Task: estimate the PBE result for MgCN₂ (R3̄m, No. 166).
Answer: calculated E_g 3.76 eV

Q: What does GFN1-xTB (tight binding) give for rock-salt AgBr (at 4 GPa)?
A: The calculated E_g is 1.74 eV.
When AgBr (Fm-3m) at ambient pressure is measured, the band gap is 2.81 eV (approximate).